First-principles data

r2SCAN run on SrNi2GeAs (I4mm, No. 107) finished: electrons per atom (filled shells, As 4s) = 1.7, band centre from the Fermi level (filled shells, As 4s) = -11.71 eV, electrons per atom (filled shells, As 4p) = 4.0, band centre from the Fermi level (filled shells, As 4p) = -3.90 eV
r2SCAN run on K2EuNb5O15 (Pbam, No. 55) finished: electrons per atom (filled shells, K 3p) = 6.0, band centre from the valence band top (filled shells, K 3p) = -11.66 eV, electrons per atom (filled shells, Eu 5d) = 1.0, band centre from the valence band top (filled shells, Eu 5d) = -3.01 eV, electrons per atom (filled shells, Eu 4f) = 6.3, band centre from the valence band top (filled shells, Eu 4f) = -1.01 eV
r2SCAN run on LaFeCoSi2 (I-4m2, No. 119) finished: electrons per atom (filled shells, Co 3d) = 7.9, band centre from the Fermi level (filled shells, Co 3d) = -2.12 eV, electrons per atom (filled shells, Si 3p) = 3.0, band centre from the Fermi level (filled shells, Si 3p) = -3.19 eV
r²SCAN+rVV10 run on C12H12N6O4 (P-1, No. 2) finished: electrons per atom (filled shells, N 2p) = 3.1, band centre from the valence band top (filled shells, N 2p) = -4.51 eV
r²SCAN+rVV10 run on CsYTeSe (R3m, No. 160) finished: electrons per atom (filled shells, Cs 5p) = 6.0, band centre from the valence band top (filled shells, Cs 5p) = -8.87 eV, electrons per atom (filled shells, Y 4d) = 1.8, electrons per atom (filled shells, Te 5s) = 1.7, band centre from the valence band top (filled shells, Te 5s) = -10.07 eV, electrons per atom (filled shells, Te 5p) = 4.9
r2SCAN run on Y3Zn11 (Immm, No. 71) finished: electrons per atom (filled shells, Y 4d) = 2.9, band centre from the Fermi level (filled shells, Y 4d) = -2.12 eV, electrons per atom (filled shells, Zn 3d) = 10, band centre from the Fermi level (filled shells, Zn 3d) = -7.50 eV
r2SCAN run on Ti4MoFe3 (P4/mmm, No. 123) finished: electrons per atom (filled shells, Ti 3d) = 2.9, band centre from the Fermi level (filled shells, Ti 3d) = -2.13 eV, electrons per atom (filled shells, Mo 4d) = 5.5, band centre from the Fermi level (filled shells, Mo 4d) = -2.04 eV, electrons per atom (filled shells, Fe 3d) = 7.0, band centre from the Fermi level (filled shells, Fe 3d) = -1.86 eV
r2SCAN run on Fe5Co3 (Immm, No. 71) finished: electrons per atom (filled shells, Fe 3d) = 6.7, band centre from the Fermi level (filled shells, Fe 3d) = -3.07 eV, electrons per atom (filled shells, Co 3d) = 7.8, band centre from the Fermi level (filled shells, Co 3d) = -2.86 eV